DFT results

According to PBE0-1/3+SOC, ordered Mg0.2Zn0.8O [I-4m2] (remark: without LO-TO splitting) has a maximum zone-center phonon frequency (no LO-TO splitting) of 646 cm⁻¹. According to DFT (PBEsol), ZnLi2Ba3 [P4/mmm] (remark: without LO-TO splitting) has a maximum zone-center phonon frequency (no LO-TO splitting) of 224 cm⁻¹. According to DFT (PBEsol), CuAcOTe [P4/nmm] (-1% biaxial strain parallel to (001)) (remark: without LO-TO splitting) has a maximum zone-center phonon frequency (no LO-TO splitting) of 404 cm⁻¹. At the rVV10 level, Mg2H2O3 [P-3m1] (-2% uniaxial strain parallel to [11-20]) (remark: without LO-TO splitting) shows a maximum zone-center phonon frequency (no LO-TO splitting) of 3742 cm⁻¹. According to DFT (PBEsol), AlGa2B2As5 [R3m] (remark: without LO-TO splitting) has a maximum zone-center phonon frequency (no LO-TO splitting) of 650 cm⁻¹. According to PET-OMAD-S (machine-learned potential), InKS2 [R3m] (remark: without LO-TO splitting) has a maximum zone-center phonon frequency (no LO-TO splitting) of 277 cm⁻¹. According to DFT (PBEsol), Cu2TlCsBr3Cl [P1] (-1.2% biaxial strain parallel to (001)) (remark: without LO-TO splitting) has a maximum zone-center phonon frequency (no LO-TO splitting) of 362 cm⁻¹. At the SevenNet-l3i5 (machine-learned potential) level, LiSi2Sb3 [Imm2] (remark: without LO-TO splitting) shows a maximum zone-center phonon frequency (no LO-TO splitting) of 412 cm⁻¹.